Compound; Symmetry; Theory; E_form [eV atom⁻¹]
Ag2AlBSe4; I-4; r2SCAN+rVV10; -0.4
AlGa3Ti2; Cmmm; r2SCAN; -0.5
Cu2Sb-type MnAlGe; P4/nmm; r2SCAN+rVV10; -0.2
Hg2TeO5; Pna21; r2SCAN; -0.7
K2O7Zn6; P42/mnm; r2SCAN; -1.6
AsTe; Fm-3m; r2SCAN+rVV10; 0.1
TbAuBi2; P4/nmm; r2SCAN; -0.6
Rb2Se4Te; C2/m; r2SCAN+rVV10; -0.7
C2InTa4; Cmcm; r2SCAN; -0.3
Mg2O8RaSb2; R-3; r2SCAN; -2.2
La4SbTe2; I-42d; r2SCAN+rVV10; -1.5
MoN2Ti; Pmmn; r2SCANh; -1.2
SrRhBi; Pnma; r2SCAN; -0.6
Cd2In5Mg5; C2/m; r2SCAN; -0.1
Sr3Nd4O9; Cc; r2SCAN0; -3.4
CaIn4Ir; Pmma; r2SCAN; -0.5